DFT results

crystal; system; theory; remark; ALD window start temperature (temperature scan 50 to 400 °C) [°C]
thermal ALD of Ru on Ru(0001) from Ru(cymene)(tmm), then O3, then H2; doses: 10 Pa for 2 s then 100 Pa for 10 s then 100 Pa for 10 s, with 5 s purges, cymene: p-cymene, tmm: trimethylenemethane; a mean-field microkinetic model on r2SCAN+rVV10//rev-vdW-DF2 (worse than guessing on published processes); "this model missed its lab check; the model has no sink for the precursor's carbon, so any that stays limits growth"; 200
thermal ALD of Rh on Rh(111) from Rh(EtCp)(cod), then O2, then CH3OH; doses: 10 Pa for 2 s then 100 Pa for 10 s then 100 Pa for 10 s, with 5 s purges, cod: 1,5-cyclooctadiene; a mean-field microkinetic model on optB88-vdW//rev-vdW-DF2 (worse than guessing on published processes); "this model missed its lab check; the model has no sink for the precursor's carbon, so any that stays limits growth"; 150
(MeCp)Ir(CHD)/H2O2 thermal ALD process for Ir on Ir(111); doses: 10 Pa for 2 s then 100 Pa for 10 s, with 5 s purges, chd: 1,3-cyclohexadiene; a mean-field microkinetic model on optB88-vdW//rev-vdW-DF2 (worse than guessing on published processes); "this model missed its lab check; the model has no sink for the precursor's carbon, so any that stays limits growth"; 175
Mo growth on Mo(321) by thermal ALD with alternating Mo(N(CH3)2)4 and H2O pulses; doses: 10 Pa for 2 s then 100 Pa for 10 s, with 5 s purges; a mean-field microkinetic model on r2SCAN+rVV10//rev-vdW-DF2 (worse than guessing on published processes); "this model missed its lab check; every site acts as a step edge in the model; the model has no sink for the precursor's carbon, so any that stays limits growth; saturation is unsure, as dense layers rebuild the surface"; 400